Computed values

- SiO2 on strained Si0.75Ge0.25(110), lattice-matched in-plane to Si, Si dangling bond (backed by three Si, a centre of the Pb family) near the interface, 0.9 Å into the Si0.75Ge0.25 from interface 1, total charge 0, reaction: Si• + H2O → Si-OH + H: RPBE + transition-state theory with a kT/h prefactor (remark: one path at one site in one model; the bonds that change differ from those named; the released atom ends up bonded, not free; not checked against measurements) decadic logarithm of the ZPVE-corrected rate constant of the reverse reaction in s⁻¹ at 125 °C 7.0, decadic logarithm of the ZPVE-corrected rate constant of the reverse reaction in s⁻¹ at 400 °C 9.7
- iodine transfer from adsorbed Ta(NH3)I3 to the N-terminated ε-TaN(10-11) surface to form adsorbed Ta(NH3)I2: optB88-vdW//rev-vdW-DF2 (remark: this method puts whole depositions too far uphill) ΔE_rxn (species adsorbed separately) -0.61 eV